First-principles data

When neutral antisite Zr on the Hf sublattice (Zr_{Hf}) (site 3 of 3) in ZrHf6N7 in C2/m, no. 12 (supercell of 42 atoms) is calculated with r2SCAN meta-GGA, the mean density of states in a window of roughly ±0.4 eV centred on EF is 0.302 states/eV per atom.

We ran r2SCAN+rVV10 on a free-standing 2D crystal of PdPtTe3Se and found that its mean density of states in a window of roughly ±0.4 eV centred on EF is 0.462 states/eV per atom.

We ran GAM on a Zn-for-Si substitution (Zn_{Si}) in Co3Si in P6_3/mmc, no. 194 (1-in-6 replacement) and found that its mean density of states in a window of roughly ±0.4 eV centred on EF is 1.262 states/eV per atom, its spin polarization near EF is -69.35 %, its total spin moment ms of the cell is 25.24 μB and its maximum site-projected spin moment is 1.535 μB.

When a Bi-for-Ge substitution (Bi_{Ge}) (site 3 of 3) in Cu3PtSr2Ge4 in C222, no. 21 (1-in-12 replacement) is calculated with r2SCAN meta-GGA, the mean density of states in a window of roughly ±0.4 eV centred on EF is 0.401 states/eV per atom.

We ran HSE06 hybrid DFT on neutral antisite Cu on the S sublattice (Cu_{S}) (6-fold site) in CuNb2CS2 in P3m1, no. 156 (supercell of 24 atoms) and found that its mean density of states in a window of roughly ±0.4 eV centred on EF is 0.245 states/eV per atom.

We ran r2SCAN meta-GGA on a neutral W vacancy defect (Vac_{W}) in Ni2W3N in P4_132, no. 213 (supercell of 24 atoms) and found that its mean density of states in a window of roughly ±0.4 eV centred on EF is 0.673 states/eV per atom.

When a Pb-for-Ti substitution (Pb_{Ti}) in ZnTi2N in P6_3/mmc, no. 194 (1-in-16 replacement) is calculated with HSE06 hybrid DFT, the mean density of states in a window of roughly ±0.4 eV centred on EF is 0.338 states/eV per atom.

We ran optB88-vdW on neutral antisite Sb on the Mg sublattice (Sb_{Mg}) (site 1 of 3) in Sn3Mg4Ba2Sb in P-4m2, no. 115 (supercell of 40 atoms) (remark: doubtful) and found that its mean density of states in a window of roughly ±0.4 eV centred on EF is 0.219 states/eV per atom.

When neutral interstitial N (N_{i}) in CrTi2CN2 in Immm, no. 71 (supercell of 30 atoms) is calculated with r2SCAN meta-GGA, the mean density of states in a window of roughly ±0.4 eV centred on EF is 0.236 states/eV per atom, the spin polarization near EF is -27.51 %, the total spin moment ms of the cell is 11.06 μB and the maximum site-projected spin moment is 2.281 μB.

We ran OFR2 on Pb substituting for Ga in RhPtGa4 in P4/mmm (1 in 16) and found that its mean density of states in a window of roughly ±0.4 eV centred on EF is 0.453 states/eV per atom.

When PtCoWTi in Pmmm, no. 47 is calculated with DFT-LDA, the mean density of states in a window of roughly ±0.4 eV centred on EF is 0.913 states/eV per atom.

We ran HSE06 hybrid DFT on URu2Si2 in C2/m and found that its mean density of states in a window of roughly ±0.4 eV centred on EF is 0.406 states/eV per atom and its maximum site-projected spin moment is 2.108 μB. Measurements on URu2Si2 (phase not stated) find an ordered moment of 0.03 μB (for U, approximate; tiny moment in hidden-order phase, possibly not intrinsic, neutron scattering).

We ran r2SCAN+rVV10 on a Cd-for-Si substitution (Cd_{Si}) in Mn5Si3-type Zr5Si3 (1-in-12 replacement) and found that its mean density of states in a window of roughly ±0.4 eV centred on EF is 0.506 states/eV per atom.

We ran HSE06 hybrid DFT on an In-for-Ti substitution (In_{Ti}) (15-fold site) in hexagonal Ti5Si3 (1-in-20 replacement) and found that its mean density of states in a window of roughly ±0.4 eV centred on EF is 0.428 states/eV per atom.

We ran DFT (PBEsol) on a W-for-Mo substitution (W_{Mo}) in MoZrSi in Pnma, no. 62 (12.5% W substitution) and found that its mean density of states in a window of roughly ±0.4 eV centred on EF is 0.461 states/eV per atom.

We ran HSE06 hybrid DFT on BaPd8P2 in C2/m and found that its mean density of states in a window of roughly ±0.4 eV centred on EF is 0.302 states/eV per atom.

We ran HSE06 hybrid DFT on Mn substituting for Pd in PdAl2 in Fm-3m (1 in 16) (remark: doubtful) and found that its mean density of states in a window of roughly ±0.4 eV centred on EF is 0.284 states/eV per atom and its total spin moment ms of the cell is 4.078 μB.

We ran r2SCAN+SOC on a W-for-Mo substitution (W_{Mo}) in MoTa7 in P4/mmm, no. 123 (1-in-4 replacement) and found that its mean density of states in a window of roughly ±0.4 eV centred on EF is 1.170 states/eV per atom.

When Zn2AgZr in Cmcm, no. 63 is calculated with DFT-LDA, the mean density of states in a window of roughly ±0.4 eV centred on EF is 0.519 states/eV per atom.

When a Cd-for-Cu substitution (Cd_{Cu}) (6-fold site) in Cu7LaO12 in Im-3, no. 204 (1-in-14 replacement) is calculated with HSE12s (remark: doubtful: the cells may be in different spin or electronic states, so their differences needn't come from the stated change), the mean density of states in a window of roughly ±0.4 eV centred on EF is 0.135 states/eV per atom.

We ran HSE06 hybrid DFT on cubic NbBaO3 and found that its mean density of states in a window of roughly ±0.4 eV centred on EF is 0.213 states/eV per atom.

We ran r2SCAN meta-GGA on P substituting for As (site 1 of 2) in Sc8GeAs5 in I-4 (1 in 10) and found that its mean density of states in a window of roughly ±0.4 eV centred on EF is 0.853 states/eV per atom.

When a W-for-Ti substitution (W_{Ti}) in Cr2Ti in Fd-3m, no. 227 (1-in-8 replacement) is calculated with PBEsol+SOC, the mean density of states in a window of roughly ±0.4 eV centred on EF is 0.665 states/eV per atom.

We ran r2SCAN meta-GGA on a neutral Fe vacancy defect (Vac_{Fe}) (next to 2 Fe, 6 Ga and 3 Mo) in GaFeMo in P-62m, no. 189 (supercell of 27 atoms) (remark: doubtful) and found that its mean density of states in a window of roughly ±0.4 eV centred on EF is 0.572 states/eV per atom, its spin polarization near EF is 0.14 %, its total spin moment ms of the cell is 6.685 μB and its maximum site-projected spin moment is 2.105 μB.